DFT results

| compound | symmetry | system | method | remark | result |
|---|---|---|---|---|---|
| CaGeSe2 | Pm | p-type carriers | r2SCAN with spin–orbit coupling | The undoped crystal's own electrons and holes change the coefficient by 10 μV/K or more up to 10¹⁸ per cm³ at 900 K, and the second set's often at heavier doping and lower temperature too. Those values hang on the gap, and on giving electrons and holes the same relaxation time. r2SCAN usually makes a gap too narrow. HSE06 gives these bands a gap of 1.05 eV | Seebeck coefficient at 900 K (doping 1e+18 per cm³) 556 μV/K; Seebeck coefficient at 900 K (doping 1e+19 per cm³) 421 μV/K; Seebeck coefficient at 900 K (doping 1e+20 per cm³) 241 μV/K; Seebeck coefficient at 900 K (doping 1e+21 per cm³) 103 μV/K |
| stannite Cu2ZnGeSe4 | I-42m | holes | r2SCAN with spin–orbit coupling | The undoped crystal's own electrons and holes change the coefficient by 10 μV/K or more up to 10¹⁹ per cm³ at 300 K, up to 10²⁰ at 600 K and up to 10²⁰ at 900 K, and the second set's often at heavier doping and lower temperature too. Those values, of which some even have their sign reversed, hang on the gap, and on giving electrons and holes the same relaxation time. r2SCAN usually makes a gap too narrow. HSE06 gives these bands a gap of 0.73 eV | Seebeck coefficient at 900 K (doping 1e+18 per cm³) -69 μV/K; Seebeck coefficient at 900 K (doping 1e+19 per cm³) -25 μV/K; Seebeck coefficient at 900 K (doping 1e+20 per cm³) 230 μV/K; Seebeck coefficient at 900 K (doping 1e+21 per cm³) 153 μV/K |
| sodium pyrosulphate | P-1 | free carriers (electrons) | HSE06 with spin–orbit coupling | - | Seebeck coefficient at 900 K (doping 1e+18 per cm³) -561 μV/K; Seebeck coefficient at 900 K (doping 1e+19 per cm³) -364 μV/K; Seebeck coefficient at 900 K (doping 1e+20 per cm³) -178 μV/K |
| B4ReTh | Cmmm | p-type carriers | r2SCAN with spin–orbit coupling | The undoped crystal's own electrons and holes change the coefficient by 10 μV/K or more up to 10²¹ per cm³ at 300 K, up to 10²¹ at 600 K and up to 10²¹ at 900 K, and the second set's often at heavier doping and lower temperature too. Those values, of which some even have their sign reversed, hang on the overlap, and on giving electrons and holes the same relaxation time. r2SCAN can close a real gap. HSE06 gives these bands no gap | Seebeck coefficient at 900 K (doping 1e+18 per cm³) -13 μV/K; Seebeck coefficient at 900 K (doping 1e+19 per cm³) -13 μV/K; Seebeck coefficient at 900 K (doping 1e+20 per cm³) -13 μV/K; Seebeck coefficient at 900 K (doping 1e+21 per cm³) -14 μV/K |
| MoNNa3O3 | Pmn2_1 | free carriers (electrons) | r2SCAN with spin–orbit coupling | - | Seebeck coefficient at 900 K (doping 1e+18 per cm³) -825 μV/K; Seebeck coefficient at 900 K (doping 1e+19 per cm³) -626 μV/K; Seebeck coefficient at 900 K (doping 1e+20 per cm³) -428 μV/K; Seebeck coefficient at 900 K (doping 1e+21 per cm³) -231 μV/K |
| Ba2OP2Sr2 | I4/mmm | free carriers (electrons) | HSE06 with spin–orbit coupling | - | Seebeck coefficient at 900 K (doping 1e+18 per cm³) -506 μV/K; Seebeck coefficient at 900 K (doping 1e+19 per cm³) -311 μV/K; Seebeck coefficient at 900 K (doping 1e+20 per cm³) -138 μV/K |
| F4PbPd | I4/mcm | p-type carriers | HSE06 with spin–orbit coupling | - | Seebeck coefficient at 900 K (doping 1e+18 per cm³) 712 μV/K; Seebeck coefficient at 900 K (doping 1e+19 per cm³) 514 μV/K; Seebeck coefficient at 900 K (doping 1e+20 per cm³) 319 μV/K; Seebeck coefficient at 900 K (doping 1e+21 per cm³) 151 μV/K |
| KMgPO4·H2O | Pmn21 | electrons | r2SCAN with spin–orbit coupling | - | Seebeck coefficient at 900 K (doping 1e+18 per cm³) -542 μV/K; Seebeck coefficient at 900 K (doping 1e+19 per cm³) -345 μV/K; Seebeck coefficient at 900 K (doping 1e+20 per cm³) -161 μV/K |
| rutile germanium(IV) oxide | P4_2/mnm | p-type carriers | HSE06 with spin–orbit coupling | - | Seebeck coefficient at 900 K (doping 1e+18 per cm³) 683 μV/K; Seebeck coefficient at 900 K (doping 1e+19 per cm³) 486 μV/K; Seebeck coefficient at 900 K (doping 1e+20 per cm³) 291 μV/K; Seebeck coefficient at 900 K (doping 1e+21 per cm³) 127 μV/K |
| alpha-SnSe | Pnma | holes | HSE06 with spin–orbit coupling | - | Seebeck coefficient at 900 K (doping 1e+18 per cm³) 594 μV/K; Seebeck coefficient at 900 K (doping 1e+19 per cm³) 448 μV/K; Seebeck coefficient at 900 K (doping 1e+20 per cm³) 257 μV/K; Seebeck coefficient at 900 K (doping 1e+21 per cm³) 99 μV/K |
| Sr2VN3 | Cmce | holes | r2SCAN with spin–orbit coupling | - | Seebeck coefficient at 900 K (doping 1e+18 per cm³) 735 μV/K; Seebeck coefficient at 900 K (doping 1e+19 per cm³) 537 μV/K; Seebeck coefficient at 900 K (doping 1e+20 per cm³) 340 μV/K; Seebeck coefficient at 900 K (doping 1e+21 per cm³) 153 μV/K |
| lanthanum calcium oxoborate | Cm | free carriers (electrons) | HSE06 with spin–orbit coupling | - | Seebeck coefficient at 900 K (doping 1e+18 per cm³) -651 μV/K; Seebeck coefficient at 900 K (doping 1e+19 per cm³) -453 μV/K; Seebeck coefficient at 900 K (doping 1e+20 per cm³) -263 μV/K; Seebeck coefficient at 900 K (doping 1e+21 per cm³) -96 μV/K |
| Ga2MgO6Sn | R3 | p-type carriers | r2SCAN with spin–orbit coupling | - | Seebeck coefficient at 900 K (doping 1e+18 per cm³) 879 μV/K; Seebeck coefficient at 900 K (doping 1e+19 per cm³) 680 μV/K; Seebeck coefficient at 900 K (doping 1e+20 per cm³) 482 μV/K; Seebeck coefficient at 900 K (doping 1e+21 per cm³) 286 μV/K |
| Cd2HgO3 | R-3m | p-type carriers | HSE06 with spin–orbit coupling | - | Seebeck coefficient at 900 K (doping 1e+18 per cm³) 818 μV/K; Seebeck coefficient at 900 K (doping 1e+19 per cm³) 628 μV/K; Seebeck coefficient at 900 K (doping 1e+20 per cm³) 430 μV/K; Seebeck coefficient at 900 K (doping 1e+21 per cm³) 232 μV/K |
| chalcopyrite silver thioaluminate | I-42d | free carriers (electrons) | r2SCAN with spin–orbit coupling | - | Seebeck coefficient at 900 K (doping 1e+18 per cm³) -459 μV/K; Seebeck coefficient at 900 K (doping 1e+19 per cm³) -265 μV/K; Seebeck coefficient at 900 K (doping 1e+20 per cm³) -104 μV/K |
| CdPo | F-43m | electrons | r2SCAN with spin–orbit coupling | The undoped crystal's own electrons and holes change the coefficient by 10 μV/K or more up to 10¹⁸ per cm³ at 300 K, up to 10¹⁹ at 600 K and up to 10¹⁹ at 900 K, and the second set's often at heavier doping and lower temperature too. Those values hang on the gap, and on giving electrons and holes the same relaxation time. r2SCAN can close a real gap. HSE06 gives these bands no gap | Seebeck coefficient at 900 K (doping 1e+18 per cm³) -47 μV/K; Seebeck coefficient at 900 K (doping 1e+19 per cm³) -76 μV/K; Seebeck coefficient at 900 K (doping 1e+20 per cm³) -82 μV/K |